DFT results

Compound, Space group, Theory, Remark, Formation energy referenced to the P-3m1 phases of Ba3HfZr2O9 and Ba3HfTi2O9 [meV atom⁻¹]
trigonal Ba3HfZrTiO9, "P3m1, No. 156", r²SCAN+D3(BJ)-ATM, doubtful: the cell and its end members may not have kept one structure, 0.164